Simulation summary

| Crystal | Theory | Remark | Activation energy for adatom hopping on the upper terrace [eV] | E_d for hopping along the lower side of the step edge [eV] | Activation energy for hopping down over the step edge, starting at the upper edge [eV] | ES barrier for descent by hopping, E_saddle(step) − E_saddle(terrace) [eV] | E_a for step descent by exchange (initial state at the upper step edge) [eV] | Step-edge (Ehrlich–Schwoebel) barrier for interlayer exchange, descent saddle minus terrace saddle [eV] |
|---|---|---|---|---|---|---|---|---|
| single Cu adatom at an W-substituted close-packed step of Cu(100), with every second edge atom replaced by W | RPBE | the same calculation in r2SCAN+rVV10 missed its lab check on barriers; the added element's arrangement is assumed | 0.540 | 0.235 | 0.471 | -0.406 | 0.209 | -0.667 |